First-principles data

At the r2SCAN meta-GGA level, LiSrP [P-6m2] shows a mean atomic volume of 22.5 Å³ per atom.

At the r2SCAN meta-GGA level, Ca2ZnSi [Amm2] shows a C11 of 119 GPa, a C12 of 14.8 GPa, a C13 of 24.7 GPa, a C22 of 83.8 GPa, a C23 of 26.0 GPa and a C33 of 73.9 GPa.

At the r²SCAN+rVV10 level, Y4As2PTe [P2/m] shows a real part of the dielectric function at 633 nm of 8.5 and an imaginary part of the dielectric function at 633 nm of 5.5.

According to r2SCAN meta-GGA, Pb2YSbO6 [C2/m] has a zz component of the Pb electric-field-gradient tensor in its principal axis system of -5.59 ×10²¹ V/m², an asymmetry parameter of the electric field gradient at Pb of 0.71, a zz component of the Y electric-field-gradient tensor in its principal axis system of -3.62 ×10²¹ V/m², an asymmetry parameter of the electric field gradient at Y of 0.71, a zz component of the Sb electric-field-gradient tensor in its principal axis system of -4.73 ×10²¹ V/m² and an asymmetry parameter of the electric field gradient at Sb of 0.18.

According to r2SCAN meta-GGA, ScInTeO6 [P-31c] has a bulk-to-shear modulus ratio of 2.11, a P-wave velocity VP of 6.72 km/s, a transverse speed of sound of 3.62 km/s, a Debye sound velocity vD of 4.04 km/s, a Debye temp. of 525 K and a κph,min of 1.5 W m-1 K-1.

According to r2SCAN meta-GGA, ZnSnSi2O6 [C2/c] has a conduction-band effective mass of 1.50 m_0.

At the HSE06 hybrid DFT level, (NH4)2H2P2O6 [Pccn] shows a computed VBM–CBM gap of 6.78 eV.

According to r2SCAN meta-GGA, MnAu8Zn6 [R-3] has a mean atomic volume of 17.6 Å³ per atom.

According to r2SCAN meta-GGA, ScTiB4 [P6/mmm] has an interband ε2 averaged over 800–2500 nm of 10.

According to r²SCAN+U, Ba2YCrO6 [Fm-3m] has a bulk-to-shear modulus ratio of 3.49, a P-wave velocity VP of 5.82 km/s, a transverse speed of sound of 2.65 km/s, a Debye sound velocity vD of 2.99 km/s, a Debye temp. of 370 K and a κph,min of 1.1 W m-1 K-1.

According to r2SCAN meta-GGA, Mn3Ni2Pt3 [Immm] has a N_3d(EF) of Mn in states/(eV·Mn atom) of 0.13, a N_3d(EF) of Ni in states/(eV·Ni atom) of 0.58 and a N_5d(EF) of Pt in states/(eV·Pt atom) of 0.23.

According to r2SCAN meta-GGA, Rb2(AsF6)F2 [C2/m] has a width of the fully spin-polarized energy window below the VBM of 0.48 eV and an E_CBM(opposite spin) − E_CBM of 2.89 eV.

At the r²SCAN+rVV10 shifted to the HSE06 gap level, C12H14N2O2S [P21] shows an absorption threshold for vertical transitions at α = 1 μm⁻¹ of 4.83 eV, a computed absorption onset relative to the band gap of 0.14 eV, an absorption threshold for vertical transitions at α = 10 μm⁻¹ of 5.15 eV, a coefficient of direct absorption for 589 nm light of 0.00 per μm and an ideal solar cell efficiency for a 0.5 μm thick absorber with direct absorption only of 0.0 %.

According to r2SCAN meta-GGA, La3Ni2Ga2 [Pbcm] has a C44 of 34.7 GPa, a C55 of 23.8 GPa and a C66 of 29.0 GPa.

At the r2SCAN meta-GGA level, Y6Ni2In [Immm] shows a first-neighbor distance r(Ni–Ni) of 2.45 angstrom, a nearest-neighbour Y–Ni distance of 2.74 angstrom and a nearest-neighbour Y–In distance of 3.06 angstrom.

According to r2SCAN meta-GGA, Zr2Ti3Nb2 [C2/m] has a shear elastic modulus of 18.7 GPa, a modulus of elasticity of 52.9 GPa, a Poisson coefficient of 0.42, a ρ of 6.33 g cm⁻³, a bulk modulus under hydrostatic loading of 106 GPa and an elastic anisotropy index Aᵁ of 3.0.